Computed values

Formula & Symmetry & Case & Theory & min. Ge-Te distance at max. stress (neighbors defined at zero strain) [Å] & Maximum Ge–Te bond length at peak stress (bonds as defined in the unstrained crystal) [Å] \\
\hline
GeTe & R3m & polar rhombohedral structure, in tension along [10-10], other stresses relaxed & r2SCAN & 2.8 & 3.33 \\